[PET-MAD-S 1.6+D3(BJ) (machine-learned potential)] orthorhombic ordered InP0.75Sb0.25 (space group Amm2): E_f = -0.27 eV/atom
[DFT-r2SCAN] cubic CdO (space group F-43m) (remark: doubtful: so small a gap may close between the k-points): computed E_gap = 0.04 eV; vs lab value: CdO (Fm-3m): optical gap = 2.1 eV (mostly optical values, may exceed electronic gap)
[HSE06@PBE] Al3P2As (space group Imm2), on the lattice of Ga3P2As: computed E_gap = 2.13 eV
[DFT-PBE] orthorhombic W2MoSi6 (space group Fmmm), +1.6% [010] uniaxial strain, lateral dimensions fixed: average nearest-neighbor distance ⟨dNN⟩ = 2.632 Å, shortest Si–X distance (X in the first shell) = 2.631 Å, distance from Si to its farthest first-shell neighbor = 2.681 Å
[DFT-PBE] monoclinic ordered Ba0.5Ca0.5Si2 (space group P2/m), +2% [010] uniaxial strain, lateral dimensions fixed: DOS within ~0.2 eV of EF = 0.206 states/eV per atom, energy difference ΔE with respect to the unstrained lattice = 3.532 meV atom⁻¹, uniaxial stress (+ tensile, − compressive) = 2.313 GPa
[GLLB-SC] monoclinic ordered In0.25Ga0.75N (space group Pc): effective mass of electrons = 0.14 m_e
[SevenNet-l3i5+D3(BJ) (machine-learned potential)] trigonal CaMg2N2 (space group P-3m1): elastic constant C44 = 84.36 GPa, Hill-averaged Poisson ratio = 0.230, longitudinal sound speed in the polycrystalline material = 8.474 km/s, polycrystalline transverse sound velocity = 5.021 km/s, Debye temperature (elastic) = 705.1 K
[DFT-PBEsol] orthorhombic V2WCN2 (space group Amm2): volume per atom = 9.1 Å^3/atom